| crystal | space group | case | functional | remark | result |
|---|---|---|---|---|---|
| Cs3Te2Se2 | P-1 | (110) surface, 13.1 Å film | vdW-DF3-opt1 | - | mean density of states in a window of roughly ±0.2 eV centred on EF 0.277 states/eV per atom |
| MnKTe₂ | #119 | - | DFT-LDA | - | mean density of states in a window of roughly ±0.2 eV centred on EF 0.417 states/eV per atom; average vF 3.959 10⁵ m/s; spin polarisation near the Fermi level 91.62 %; largest atomic spin magnetic moment 3.628 μ_B |
| Ta4Ru3Al | P4/mmm | (110) surface, 6.3 Å film | DFT (PBEsol) | - | mean density of states in a window of roughly ±0.2 eV centred on EF 0.637 states/eV per atom |
| AlNbTi | #194 | (112̄0) surface, 9.2 Å film | r2SCAN meta-GGA | - | mean density of states in a window of roughly ±0.2 eV centred on EF 0.875 states/eV per atom |
| Ru₅Zr₄Y | #123 | (110) surface, 9.2 Å film | r2SCAN+rVV10 | - | mean density of states in a window of roughly ±0.2 eV centred on EF 0.852 states/eV per atom |
| VWO₄ | #113 | (100) surface, 9.4 Å film | DFT-LDA | - | mean density of states in a window of roughly ±0.2 eV centred on EF 0.385 states/eV per atom |
| FeCoPtNi | I-4m2 | - | MS-B86bl | - | mean density of states in a window of roughly ±0.2 eV centred on EF 0.633 states/eV per atom; average vF 3.787 10⁵ m/s; spin polarisation near the Fermi level -48.58 %; largest atomic spin magnetic moment 3.025 μ_B |
| AuLa | #62 | (001) surface, 11.8 Å film | DFT (PBEsol) | - | mean density of states in a window of roughly ±0.2 eV centred on EF 1.097 states/eV per atom |
| NbTi₂CN₂ | #107 | (100) surface, 9.1 Å film | DFT (PBEsol) | - | mean density of states in a window of roughly ±0.2 eV centred on EF 0.416 states/eV per atom |
| ZnCaBa | #129 | (110) surface, 8.1 Å film | HSE12s | - | mean density of states in a window of roughly ±0.2 eV centred on EF 0.910 states/eV per atom |
| ZnAgAu₂ | #166 | (101̄0) surface, 8.4 Å film | DFT (PBEsol) | doubtful: the cells may differ in a second way, such as a distortion that only some of them made, so their differences needn't come from the stated change | mean density of states in a window of roughly ±0.2 eV centred on EF 0.276 states/eV per atom |
| Nb2C | Pnma | (010) surface, 9.2 Å film | HSE06 hybrid DFT | - | mean density of states in a window of roughly ±0.2 eV centred on EF 0.362 states/eV per atom |
| Mo₅WNb₆ | #71 | (001) surface, 6.8 Å film | DFT-LDA | - | mean density of states in a window of roughly ±0.2 eV centred on EF 1.219 states/eV per atom |
| InSbTe₄ | #12 | - | DFT-LDA | - | mean density of states in a window of roughly ±0.2 eV centred on EF 0.570 states/eV per atom |
| AlZn₄Pt₂Si | - | (11-20) film, about 10 Å thick (on the ordered crystal's own axes), with Ni for the outermost Pt | r2SCAN meta-GGA | - | mean density of states in a window of roughly ±0.2 eV centred on EF 0.283 states/eV per atom |
| Al | I4/mmm | (110) surface, 22.0 Å film | r2SCAN meta-GGA | doubtful | mean density of states in a window of roughly ±0.2 eV centred on EF 0.443 states/eV per atom |